compound	space group	case	functional	remark	highest zone-center phonon frequency [cm-1]	lab value
zinc blende MgSe	F-43m, no. 216	-	DFT (PBEsol)	without LO-TO splitting	270	-
lonsdaleite (C)	P6<sub>3</sub>/mmc, no. 194	initially hexagonal diamond	rev-vdW-DF2	without LO-TO splitting	1297	C (diamond, Fd-3m): highest zone-centre phonon 1332 cm⁻¹ (single crystal, T2g, Raman)